compound  space group  method  remark  result
CuBaSi2BS7(0001) surface  P31  r²SCAN  perhaps lowered by a distortion  specific surface energy 0.5 J/m²
Hf2ZrO3  P-62m  r²SCAN  -  density 10.89 g/cm³; E_hull (compound itself excluded from the hull) 44 meV atom⁻¹; cohesive energy (E_coh) 7.33 eV atom⁻¹